{"compound": "monoclinic HfO₂", "system": "F-H pair (Fᵢ–Hᵢ), charge-state-specific ground-state geometry", "method": "r2SCAN meta-GGA", "remark": "the supercell may bias an open shell's anisotropy; not checked against measurements", "lowest principal value of the elastic dipole (positive if it expands the crystal) (charge +1, Fermi level at the valence band top) [eV]": -1.3, "middle principal value of the elastic dipole (positive if it expands the crystal) (charge +1, Fermi level at the valence band top) [eV]": 3.1, "highest principal value of the elastic dipole (positive if it expands the crystal) (charge +1, Fermi level at the valence band top) [eV]": 9.3}
{"compound": "AlN", "system": "Ga-vacancy pair (GaAl–VN), charge-state-specific ground-state geometry", "method": "HSE06 hybrid DFT", "remark": "not checked against measurements", "lowest principal value of the elastic dipole (positive if it expands the crystal) (charge -1, Fermi level at the valence band top) [eV]": -1.7, "middle principal value of the elastic dipole (positive if it expands the crystal) (charge -1, Fermi level at the valence band top) [eV]": 0.2, "highest principal value of the elastic dipole (positive if it expands the crystal) (charge -1, Fermi level at the valence band top) [eV]": 10.8}